Calculations on the reaction O-SiHMe2* + H2O → O-SiMe2(OH)* + H2 (co-reactant's ligand exchange; following O-H* + SiH2Me2 → O-SiHMe2* + H2; the grafted Si is bonded to one O of the surface) on (101) surface of α-cristobalite SiO2 with 4.9 Q³ silanols per nm² (1.63 nm² cell) with HSE06-D3(BJ)//r2SCAN+rVV10 yield an energy of the slab's lowest unoccupied state relative to the vacuum level after reaction and removal of any gas-phase product of -1.21 eV.